Simulation summary

Pd3Sb2 in Ibam | LDA | density of states N(E) averaged over approximately EF ± 0.2 eV: 0.405 states/eV per atom
Hf4MnFe3 (110) surface in #123, 4.4 Å film | PBEsol+SOC | density of states N(E) averaged over approximately EF ± 0.2 eV: 1.368 states/eV per atom | maximum atom-resolved spin moment: 2.273 Bohr magnetons | highest atom-resolved orbital moment mL in absolute value: 0.060 Bohr magnetons
Ni2PTe2 in #194, ultrathin sheet, 2 layers | LDA | density of states N(E) averaged over approximately EF ± 0.2 eV: 0.550 states/eV per atom
Rh4CoAl5 in #123 | PBEsol | density of states N(E) averaged over approximately EF ± 0.2 eV: 0.258 states/eV per atom | electron spin polarization in an energy window around EF: 5.32 % | GH: 114.5 GPa | Young's modulus (Voigt–Reuss–Hill average): 290.3 GPa | C11: 338.8 GPa | C12: 144.1 GPa
MnPd8 in #139 | r2SCAN | density of states N(E) averaged over approximately EF ± 0.2 eV: 0.879 states/eV per atom | electron spin polarization in an energy window around EF: -21.81 % | maximum atom-resolved spin moment: 4.114 Bohr magnetons
ordered Y2Si0.5Ge0.5S in #119 | HSE03 | density of states N(E) averaged over approximately EF ± 0.2 eV: 0.140 states/eV per atom
La3FeAu (010) surface in #12, 7.7 Å film | HISS | density of states N(E) averaged over approximately EF ± 0.2 eV: 0.686 states/eV per atom | electron spin polarization in an energy window around EF: 1.82 % | maximum atom-resolved spin moment: 2.518 Bohr magnetons
Fe2NiAs (110) surface in #82, 12.9 Å film | HSE06 | density of states N(E) averaged over approximately EF ± 0.2 eV: 0.255 states/eV per atom | electron spin polarization in an energy window around EF: 6.40 % | maximum atom-resolved spin moment: 3.241 Bohr magnetons